[r2SCAN] Fe5TiS8 in R-3m: net moment = 0.16 μB/atom